Calculated properties

| Compound | Symmetry | Case | Theory | Remark | Result |
|---|---|---|---|---|---|
| Cs2KCuF6 | Fm-3m | - | DFT-PBEsol | - | atomic volume 17.7 Å³/atom |
| Hf6C2O | P-31m | - | MACE-MPA-0 (machine-learned potential) | - | atomic volume 15.9 Å³/atom |
| La3Y3InGa2Ge3 | C2 | +3% biaxial strain in the (001) plane, other dimensions held | PET-OMat-S (machine-learned potential) | - | softest optical mode frequency at q = 0 (negative if unstable) 63.65 cm^-1 |
| LiTiTe2 | P-3m1 | - | DFT-HSE06 | - | softest optical mode frequency at q = 0 (negative if unstable) 100.1 cm^-1 |
| VMg3Se4 | P-43m | - | PET-OMat-S (machine-learned potential) | - | enthalpy of formation -0.88 eV per atom |
| PtAuAl2 | Fm-3m | - | EAM (force field) | without LO-TO splitting | top zone-centre optical mode 222 cm^-1 |
| Mg5InZn | P4/mmm | - | r²SCAN+D3(BJ) | - | enthalpy of formation -0.03 eV per atom |
| chalcopyrite CuBSe2 | - | +1.5% biaxial strain in the (001) plane, other dimensions held | DFT-PBEsol | without LO-TO splitting | top zone-centre optical mode 564 cm^-1 |
| Mg2YPd2 | I4/mmm | - | DFT-r2SCAN | - | unit-cell parameter a 4.038 Å; lattice parameter c 12.34 Å; ρ 5.785 g/cm^3; ⟨dNN⟩ 2.758 Å |
| HfIr | P4/mmm | on the lattice of NbIr | WC | - | D(E) averaged from about 0.2 eV below to about 0.2 eV above EF 0.793 states/eV per atom; average Fermi velocity 6.394 10⁵ m/s |
| Si2CN4 | Aea2 | -1% biaxial strain in the (001) plane | DFT-PBEsol | - | atomic volume 13.1 Å³/atom |
| Cu2La2Sb2N | I4/mmm | - | mBEEF | - | atomic volume 22.5 Å³/atom |